First-principles data

Experimentally, MgAl2O4 (spinel, Fd-3m) has a mean surface energy of 1.8 J/m² (surface enthalpy, average over faces, derived indirectly, oxide melt solution calorimetry). When MgAl₂O₄(010) [No. 31] is calculated with r²SCAN, the surface energy γ is 1.01 J/m2. We ran r2SCAN+rVV10 on ZnIn2SnO6 [Pcca] and found that its calculated band-gap energy is 1.50 eV.